We ran DFT-r2SCAN on hydrogen in an interstitial position adjacent to hydrogen in an interstitial position in 4H-carborundum (lowest-energy configuration for each charge state) (remark: the pair may not be bound; not checked against measurements) and found that its relaxation volume ΔV$_{rel}$ of the +2 charge state, Fermi energy at the valence band edge is 6.5 Å³, its ΔV$_{rel}$ (q = +2, E$_F$ = E$_C$) is 7.3 Å³, its dΔE_f/dε for (001) in-plane biaxial strain (positive in tension), q = +2, ε$_F$ = 0 at the VBM is -242 meV/%, its dE_f/dε for uniaxial stress ∥ [100] (ε > 0 in tension, q = +2, E$_F$ = E$_{VBM}$, min. over orientations) is -101 meV/% and its strain coefficient of the formation energy (tension positive) for uniaxial loading along [100] with free lateral relaxation, most positive over orientations, charge +2, Fermi level at E$_V$ is -94 meV/%.